We ran optB88-vdW//rev-vdW-DF2 on the conversion of adsorbed Al(C2H5)3 and adsorbed IrF6 into adsorbed Al(C2H5)3F and adsorbed IrF5 on Al/Ir-terminated IrAl(110) (remark: the same calculation in rev-vdW-DF2 missed its lab check; a bond is so stretched that an adsorbate may be little more than its pieces; the surface itself rearranges; the barrier may be far too high, as the path may not begin at the reactant's lowest pose; only an estimate, as no saddle converged) and found that its reaction barrier referenced to the separately adsorbed reactants is 0.96 eV. We ran r2SCAN+rVV10//rev-vdW-DF2 on the elementary step cyclo[CH(O)CH2CHCHCHCH]* + O* -> cyclo[CH(O)CHCHCHCHCH]* + OH* on the Rh(111) surface (remark: the same calculation in rev-vdW-DF2 missed its lab check; a lower path, on which other bonds change too, may exist; the slab's lower magnetic state isn't used) and found that its reaction barrier referenced to the separately adsorbed reactants is 1.38 eV. When adsorbed NiCl2 + adsorbed Si → adsorbed NiCl + adsorbed SiCl on Si-terminated NiSi2(111) is calculated with RPBE//rev-vdW-DF2 (remark: the path may rise further; the barrier may be too low, as DFT didn't follow the whole path; a lower minimum lies just before the saddle; only an estimate, as no saddle converged), the reaction barrier referenced to the separately adsorbed reactants is 0.18 eV. When Rh(CH3CH(CH2)CH3)Cl2(ad) + H(ad) → RhCl2(ad) + CH3CH(CH3)CH3(ad) (RhAl(110) slab, Al/Rh termination) is calculated with optB88-vdW//rev-vdW-DF2 (remark: the same calculation in rev-vdW-DF2 missed its lab check), the reaction barrier referenced to the separately adsorbed reactants is 0.75 eV. When the reaction MoI4* + SiI3* → MoI3* + SiI4* on Si-terminated Mo5Si3(110) is calculated with r2SCAN+rVV10//rev-vdW-DF2 (remark: the same calculation in rev-vdW-DF2 missed its lab check; close to its periodic image, so may depend on the cell's size; the saddle is only one stage's, and another may be higher; DFT didn't follow the whole path), the reaction barrier referenced to the separately adsorbed reactants is 2.08 eV. We ran optB88-vdW//rev-vdW-DF2 on the reaction TiI4* + Al* → TiI3* + AlI* on Al-terminated γ-TiAl(110) (remark: the same calculation in rev-vdW-DF2 missed its lab check; an adsorbed state has a lower form, perhaps behind a barrier; DFT didn't follow the whole path) and found that its reaction barrier referenced to the separately adsorbed reactants is 0.11 eV. We ran RPBE//rev-vdW-DF2 on the reaction NH2* + NH* → NH3* + N* on N-terminated ε-TaN(10-11) and found that its reaction barrier referenced to the separately adsorbed reactants is 1.41 eV. We ran optB88-vdW//rev-vdW-DF2 on the reaction Pt(MeCp)* + H* → Pt* + MeCpH* on Pt(111) (MeCpH: 1-methylcyclopentadiene) (remark: the same calculation in rev-vdW-DF2 missed its lab check) and found that its reaction barrier referenced to the separately adsorbed reactants is 1.24 eV. When MoF6* + SiH3* → MoF5* + SiH3F* on Mo(110) is calculated with r2SCAN+rVV10//rev-vdW-DF2 (remark: the same calculation in rev-vdW-DF2 missed its lab check; an adsorbed state has a lower form, perhaps behind a barrier; only an estimate, as no saddle converged), the reaction barrier referenced to the separately adsorbed reactants is 1.21 eV. When the conversion of adsorbed CH2CH and adsorbed oxygen into adsorbed C2H2 and adsorbed OH on Ni(111) is calculated with rev-vdW-DF2 (remark: this method missed its lab check), the reaction barrier referenced to the separately adsorbed reactants is 1.00 eV. When the reaction Ru(CH3)Cp(CO)2* + H* → RuCp(CO)2* + CH4* on Ru(0001) is calculated with rev-vdW-DF2 (remark: this method missed its lab check; the path may rise further; only an estimate, as no saddle converged), the reaction barrier referenced to the separately adsorbed reactants is 1.27 eV. When the reaction Mo((CH3)3CNH)((CH3)3CN)(NH2)* + H* → Mo((CH3)3CN)(NH2)* + (CH3)3CNH2* on Mo/N-terminated β-Mo2N(001) is calculated with optB88-vdW//rev-vdW-DF2 (remark: the same calculation in rev-vdW-DF2 missed its lab check; the program warned about an electronic state; the saddle is only one stage's, and another may be higher; DFT didn't follow the whole path), the reaction barrier referenced to the separately adsorbed reactants is 1.97 eV. When the conversion of adsorbed CH2CNCH and adsorbed oxygen into adsorbed CHCNCH and adsorbed OH on Ir(111) is calculated with rev-vdW-DF2 (remark: this method missed its lab check), the reaction barrier referenced to the separately adsorbed reactants is 1.17 eV. When the conversion of surface-bound Sc(C5H5)2Cl and AlH3 into surface-bound Sc(C5H5)2 and AlH3Cl on the Al3Sc(111) slab with mixed Al/Sc termination is calculated with RPBE//rev-vdW-DF2 (remark: a lower path, on which other bonds change too, may exist; only an estimate, as no saddle converged), the reaction barrier referenced to the separately adsorbed reactants is 1.02 eV. When the surface reaction AlH3(ads) + CuI(ads) → AlH3I(ads) + Cu(ads) on Al-terminated θ-CuAl2(001) is calculated with r2SCAN+rVV10//rev-vdW-DF2 (remark: the same calculation in rev-vdW-DF2 missed its lab check), the reaction barrier referenced to the separately adsorbed reactants is 0.73 eV. We ran optB88-vdW//rev-vdW-DF2 on the reaction MoH2Cp2* + H* → MoHCp2* + H2* on Si-terminated Mo3Si(110) (remark: the same calculation in rev-vdW-DF2 missed its lab check) and found that its reaction barrier referenced to the separately adsorbed reactants is 0.22 eV. When the reaction CH2CHCH* + O* → CHCHCH* + OH* on Co(0001) is calculated with optB88-vdW//rev-vdW-DF2 (remark: the same calculation in rev-vdW-DF2 missed its lab check), the reaction barrier referenced to the separately adsorbed reactants is 1.12 eV. We ran RPBE//rev-vdW-DF2 on the reaction Pt(MeCp)(CH3)3* + H* → Pt(CH3)3* + MeCpH* on Si-terminated PtSi(011) (axes b < a < c) (MeCpH: 1-methylcyclopentadiene) (remark: the saddle is only one stage's, and another may be higher; a much lower path may exist; DFT didn't follow the whole path) and found that its reaction barrier referenced to the separately adsorbed reactants is 1.67 eV. We ran RPBE//rev-vdW-DF2 on the reaction dmap* + NH3* → Hdmap* + NH2* on Cu(111) (Hdmap: 1-dimethylamino-2-propanol, dmap: 1-dimethylamino-2-propoxide) and found that its reaction barrier referenced to the separately adsorbed reactants is 0.85 eV. We ran RPBE//rev-vdW-DF2 on the reaction TiCp2* + H* → Ti(Cp)* + CpH* on Al-terminated Al3Ti(110) (remark: a bond is so stretched that an adsorbate may be little more than its pieces; a lower path, on which other bonds change too, may exist; the barrier may be far too high, as the path may not begin at the reactant's lowest pose; the path may not begin at the reactant's pose; DFT didn't follow the whole path) and found that its reaction barrier referenced to the separately adsorbed reactants is 0.66 eV. When the reaction Ni(tmeda)Cl2* + Al(CH3)2Cl* → Ni(tmeda)Cl* + Al(CH3)2Cl2* on Al/Ni-terminated NiAl(110) (tmeda: tetramethylethylenediamine) is calculated with rev-vdW-DF2 (remark: this method missed its lab check; the path may rise further; only an estimate, as no saddle converged; further bonds break past the saddle), the reaction barrier referenced to the separately adsorbed reactants is 0.48 eV. We ran RPBE//rev-vdW-DF2 on the reaction SiH4* + Br* → SiH3* + HBr* on Si-terminated C54-TiSi2(111) (remark: a pose with a barely broken bond is lower) and found that its reaction barrier referenced to the separately adsorbed reactants is 1.17 eV. We ran r2SCAN+rVV10//rev-vdW-DF2 on the reaction NH2* + O* → NH* + OH* on W(110) (remark: the same calculation in rev-vdW-DF2 missed its lab check) and found that its reaction barrier referenced to the separately adsorbed reactants is 1.11 eV. When the surface step TiCl4* + H* → TiCl3* + HCl* on the N/Ti-terminated (100) face of TiN is calculated with optB88-vdW//rev-vdW-DF2 (remark: the same calculation in rev-vdW-DF2 missed its lab check; the saddle is only one stage's, and another may be higher; freeing the products takes more than this barrier; DFT didn't follow the whole path; a reactant or product has no intact minimum), the reaction barrier referenced to the separately adsorbed reactants is 2.12 eV. When the reaction SiH4* + Br* → SiH3* + HBr* on Si-terminated tetragonal WSi2(112) is calculated with rev-vdW-DF2 (remark: this method missed its lab check), the reaction barrier referenced to the separately adsorbed reactants is 1.33 eV. When Ta(CH3)3Cl* + Al(CH3)2Cl2* → Ta(CH3)4Cl* + Al(CH3)Cl2* on Al3Ta(110) (Al termination) is calculated with optB88-vdW//rev-vdW-DF2 (remark: the same calculation in rev-vdW-DF2 missed its lab check; the saddle is only one stage's, and another may be higher; DFT didn't follow the whole path), the reaction barrier referenced to the separately adsorbed reactants is 1.91 eV. We ran RPBE//rev-vdW-DF2 on the reaction Co(Me-amd)* + H* → Co* + HMe-amd* on Al/Co-terminated CoAl(110) (HMe-amd: N,N'-dimethylacetamidine, Me-amd: N,N'-dimethylacetamidinate) (remark: may include the slab's own magnetism; the program warned about an electronic state) and found that its reaction barrier referenced to the separately adsorbed reactants is 1.30 eV. When the reaction MoH2Cp2* + H* → MoHCp2* + H2* on Si-terminated hexagonal MoSi2(10-11) is calculated with RPBE//rev-vdW-DF2, the reaction barrier referenced to the separately adsorbed reactants is 0.88 eV.